Li4PuO5 (I4/m): theory against experiment

### Density
| source | value | notes |
|---|---|---|
| measured | 5.84 g/cm³ | tetragonal |
| r²SCAN+U | 6 g/cm³ | calculated |
| r2SCAN | 6.01 g/cm³ | calculated |